Calculated properties

Sc<sub>2</sub>CaS<sub>3</sub> (space group P-3m1, trigonal), (10-11) slab, Ca-terminated, with S beneath | DFT (r2SCAN) | WF: 2.83 eV
MnFeGe (space group Pmmn), (100) surface, ending in MnFeGe over MnFeGe | DFT (r2SCAN) | WF: 4.00 eV
SrCu<sub>2</sub>Se<sub>2</sub>O<sub>6</sub>Cl<sub>2</sub> (space group P2<sub>1</sub>, monoclinic), (101) slab, CuCl-terminated, with SeO beneath | DFT (r2SCAN) | sphere-integrated magnetisation of the outermost copper atoms: 0.61 μ_B
wurtz-stannite GaCd<sub>2</sub>AgS<sub>4</sub>, silver vacancy defect (Vac<sub>Ag</sub>) | r²SCAN with HSE06 band edges (remark: further charges may be stable) | unpaired-electron count n<sub>unp</sub> at a net charge of 0: 1 | unpaired-electron count n<sub>unp</sub> at a net charge of -1: 0.00